First-principles data

transition-state theory on rev-vdW-DF2//r2SCAN+rVV10 predicts that the reaction N-[C6H12BO2]* + Ru(EtCp)2 → N-Ru(EtCp)* + [C6H12BO2]EtCp (Ru(EtCp)2 = bis(ethylcyclopentadienyl)ruthenium) at a full inhibitor layer of pinacolborane (bound by HBpin + H* → BC6H12O2* + H2; 1.7 per nm²) on amorphous Si3N4 surface with 4.3 NH2 nm⁻² and 4.3 NH nm⁻² (A = 1.16 nm², P = 10 Pa) (remark: not checked against measurements; from a constrained structure, not a true saddle; its edge-sharing tetrahedra may be unusually reactive; one patch of a glass that a learned potential made; the final products' energy is unknown; the slab has a lower form; with estimated vibrations) has a lg(r_net / s⁻¹) per site, competing pathways excluded, T = 150 °C of -67.5, a lg(r_net / s⁻¹) per site, competing pathways excluded, T = 250 °C of -54.9 and a lg(r_net / s⁻¹) per site, competing pathways excluded, T = 350 °C of -46.3.
transition-state theory on r2SCAN+rVV10 gives the reaction Mo(C6H6)2 → Mo(C6H6)* + C6H6* at a full inhibitor layer of butanethiol (bound by BuSH → C4H9S* + ½ H2; 6.1 per nm²), less one molecule per cell, on bare W(110) (1.48 nm² cell, gas at 10 Pa) (remark: not checked against measurements; a structure isn't fully relaxed; from a constrained structure, not a true saddle; the final products' energy is unknown; the inhibitors move aside, over an unknown barrier; the reference layer relaxed to a lower form; the top may be a constrained point on the way into the layer; with estimated vibrations) a lg(r_net / s⁻¹) per site, competing pathways excluded, T = 150 °C of -52.9, a lg(r_net / s⁻¹) per site, competing pathways excluded, T = 250 °C of -42.9 and a lg(r_net / s⁻¹) per site, competing pathways excluded, T = 350 °C of -36.1.